Computed values

According to LAK on r2SCAN geometries, an O atom (bonded to 1 In and 2 Ga at 1.93 to 2.18 Å) in amorphous InGaZnO4 (cooled at 270 K/ps) (defect-free, quenched sample 1) (remark: such values missed their lab check; a learned potential made the glass) has a ¹⁷O quadrupolar coupling constant C_Q of 4.08 MHz.